{"formula": "a shorted capacitor of wurtzite Al0.67Sc0.33N (0001) between Rh(111) electrodes", "case": "8 cation planes thick, ordered alloy with zigzag chains of the rarer cation, fcc Rh strained to fit the film, abrupt single-domain model", "xc": "PBEsol with a finer k-mesh on r2SCAN+rVV10 geometries", "remark": "the same calculation in r2SCAN+rVV10 missed its lab check; includes any change in the interface's bonding", "electron barrier with polarization pointing away from the electrode minus that with it pointing toward the electrode [eV]": -0.08}
{"formula": "shorted BaTiO3 FeCAP (P4mm phase, (001) orientation) with RuO2-terminated SrRuO3(001) on both sides", "case": "17 cation layers, BaO-terminated, -2% biaxial strain, cubic perovskite SrRuO3 strained to match the film, abrupt interfaces, single domain", "xc": "PBEsol on r2SCAN+rVV10 geometries", "remark": "the same calculation in r2SCAN+rVV10 missed its lab check; sensitive to spin; carriers spilled into the film in r2SCAN+rVV10, so barriers and fields reflect a pinned band edge, not the interface; includes any change in the interface's bonding", "electron barrier with polarization pointing away from the electrode minus that with it pointing toward the electrode [eV]": 1.16}
{"formula": "short-circuited V/KNbO3/V heterostructure (tetragonal P4mm film, all layers (001)-oriented)", "case": "tFE = 17 cation layers, NbO2-terminated, BCC V strained to the ferroelectric's lattice, sharp interfaces, single domain", "xc": "PBEsol on r2SCAN+rVV10 geometries", "remark": "the same calculation in r2SCAN+rVV10 missed its lab check; the electrode is strained by up to 5.8%; sensitive to spin; carriers spilled into the film in r2SCAN+rVV10, so barriers and fields reflect a pinned band edge, not the interface; includes any change in the interface's bonding", "electron barrier with polarization pointing away from the electrode minus that with it pointing toward the electrode [eV]": 0.68}
{"formula": "shorted metal-ferroelectric-metal structure of Pca2_1 Hf0.5Zr0.5O2(001) with W(110) as top and bottom electrodes", "case": "t = 8 cation layers, ordered alloy, εxx = εyy = -2%, bcc W strained to film, monodomain, abrupt interfaces, P = 0 for cubic fluorite", "xc": "LDA on r2SCAN+rVV10 geometries", "remark": "the same calculation in r2SCAN+rVV10 missed its lab check; includes any change in the interface's bonding", "electron barrier with polarization pointing away from the electrode minus that with it pointing toward the electrode [eV]": -0.20}
{"formula": "wurtzite GaN(0001) capacitor with short-circuited Ir(111) electrodes", "case": "monodomain ferroelectric 8 cation layers thick, fcc Ir constrained to its in-plane lattice, abrupt interfaces", "xc": "LDA on r2SCAN+rVV10 geometries", "remark": "the same calculation in r2SCAN+rVV10 missed its lab check; includes any change in the interface's bonding", "electron barrier with polarization pointing away from the electrode minus that with it pointing toward the electrode [eV]": -0.51}
{"formula": "a shorted capacitor of polar (Pca21) ZrO2 (001) between Pt(111) electrodes", "case": "8 cation planes thick, fcc Pt strained to fit the film, abrupt single-domain model, polarization counted from cubic fluorite", "xc": "r2SCAN+rVV10", "remark": "this method missed its lab check; the electrode is strained by up to 5.3%; an electrode reconstructed; includes any change in the interface's bonding", "electron barrier with polarization pointing away from the electrode minus that with it pointing toward the electrode [eV]": -0.09, "thick-film-scaled change in the interfacial barrier EC − EF on ferroelectric switching (P away from minus toward the electrode) [eV]": -0.08, "effective charge-screening length l_eff [Å]": -0.007}
{"formula": "shorted metal-ferroelectric-metal structure of Pca2_1 Hf0.5Zr0.5O2(001) with Hf(0001) as top and bottom electrodes", "case": "8-cation-layer ordered-alloy film, hcp Hf coherently strained to it, single domain, atomically abrupt interfaces, cubic fluorite as the polarization reference", "xc": "LDA on r2SCAN+rVV10 geometries", "remark": "the same calculation in r2SCAN+rVV10 missed its lab check; the electrode is strained by up to 5.1%; includes any change in the interface's bonding", "electron barrier with polarization pointing away from the electrode minus that with it pointing toward the electrode [eV]": -0.37}
{"formula": "short-circuited Al/KNbO3/Al heterostructure (tetragonal P4mm film, all layers (001)-oriented)", "case": "17 cation planes thick, ending in KO, fcc Al strained to fit the film, abrupt single-domain model", "xc": "PBEsol with a finer k-mesh on r2SCAN+rVV10 geometries", "remark": "the same calculation in r2SCAN+rVV10 missed its lab check; an electrode reconstructed; sensitive to the k-mesh; carriers spilled into the film in r2SCAN+rVV10, so barriers and fields reflect a pinned band edge, not the interface; includes any change in the interface's bonding", "electron barrier with polarization pointing away from the electrode minus that with it pointing toward the electrode [eV]": 0.32}
{"formula": "short-circuited TaN(111)/wz-Al0.75Sc0.25N(0001)/TaN(111) heterostructure with each electrode terminated by its Ta plane", "case": "8 cation planes in the film, cation-ordered with zigzag chains of the minority species, lattice mismatch taken up by straining the rock-salt TaN, sharp-interface monodomain model", "xc": "PBEsol on r2SCAN+rVV10 geometries", "remark": "the same calculation in r2SCAN+rVV10 missed its lab check; an electrode reconstructed; includes any change in the interface's bonding", "electron barrier with polarization pointing away from the electrode minus that with it pointing toward the electrode [eV]": -0.20}
{"formula": "CoAl(110)/wz-AlN(0001)/CoAl(110) stack in short circuit", "case": "monodomain ferroelectric 8 cation layers thick, CsCl-type CoAl constrained to its in-plane lattice, abrupt interfaces", "xc": "r2SCAN+rVV10", "remark": "this method missed its lab check; includes any change in the interface's bonding", "electron barrier with polarization pointing away from the electrode minus that with it pointing toward the electrode [eV]": -0.55, "thick-film-scaled change in the interfacial barrier EC − EF on ferroelectric switching (P away from minus toward the electrode) [eV]": -0.54, "effective charge-screening length l_eff [Å]": -0.018}
{"formula": "short-circuited Pt/PbTiO3/Pt heterostructure (tetragonal P4mm film, all layers (001)-oriented)", "case": "17 cation planes thick, ending in PbO, fcc Pt strained to fit the film, abrupt single-domain model, with Ca in place of all the outermost cations at its top interface, at the bottom electrode", "xc": "PBEsol on r2SCAN+rVV10 geometries", "remark": "the same calculation in r2SCAN+rVV10 missed its lab check; carriers spilled into the film in r2SCAN+rVV10, so barriers and fields reflect a pinned band edge, not the interface; includes any change in the interface's bonding", "electron barrier with polarization pointing away from the electrode minus that with it pointing toward the electrode [eV]": 0.05}
{"formula": "RhAl/Hf0.5Zr0.5O2/RhAl capacitor (polar Pca2_1 (001) film, (110) electrodes, short-circuited)", "case": "single-domain ordered-alloy film of 8 cation layers, abrupt interfaces, CsCl-type RhAl coherently strained to the film, cubic fluorite as the polarization reference", "xc": "RPBE on r2SCAN+rVV10 geometries", "remark": "the same calculation in r2SCAN+rVV10 missed its lab check; includes any change in the interface's bonding", "electron barrier with polarization pointing away from the electrode minus that with it pointing toward the electrode [eV]": -0.38}
{"formula": "short-circuited Al/PbZr0.5Ti0.5O3/Al heterostructure (tetragonal P4mm film, all layers (001)-oriented)", "case": "17 cation planes thick, ending in PbO, ordered alloy, fcc Al strained to fit the film, abrupt single-domain model", "xc": "LDA on r2SCAN+rVV10 geometries", "remark": "the same calculation in r2SCAN+rVV10 missed its lab check; an electrode reconstructed; a band edge may be pinned at the Fermi level; includes any change in the interface's bonding", "electron barrier with polarization pointing away from the electrode minus that with it pointing toward the electrode [eV]": 0.60}
{"formula": "shorted MIM structure with VN(001) plates and a (001)-oriented P4mm KNbO3 insulator", "case": "17 cation planes thick, ending in NbO2, rock-salt VN strained to fit the film, abrupt single-domain model", "xc": "PBEsol with a finer k-mesh on r2SCAN+rVV10 geometries", "remark": "the same calculation in r2SCAN+rVV10 missed its lab check; sensitive to the k-mesh; carriers spilled into the film in r2SCAN+rVV10, so barriers and fields reflect a pinned band edge, not the interface; includes any change in the interface's bonding", "electron barrier with polarization pointing away from the electrode minus that with it pointing toward the electrode [eV]": 0.04}
{"formula": "wurtzite Al0.75Sc0.25N(0001) capacitor with short-circuited Cu(111) electrodes", "case": "8 cation layers thick, ordered alloy with minority cations in zigzag chains, fcc Cu strained to match the film, abrupt interfaces, single domain", "xc": "RPBE on r2SCAN+rVV10 geometries", "remark": "the same calculation in r2SCAN+rVV10 missed its lab check; includes any change in the interface's bonding", "electron barrier with polarization pointing away from the electrode minus that with it pointing toward the electrode [eV]": -0.07}
{"formula": "VN(001)/wz-AlN(0001)/VN(001) stack in short circuit", "case": "8 cation layers, mismatch taken up by straining the rock-salt VN, abrupt interfaces, no domain walls", "xc": "RPBE on r2SCAN+rVV10 geometries", "remark": "the same calculation in r2SCAN+rVV10 missed its lab check; the electrode is strained by up to 7.3%; an electrode reconstructed; sensitive to spin; includes any change in the interface's bonding", "electron barrier with polarization pointing away from the electrode minus that with it pointing toward the electrode [eV]": -0.11}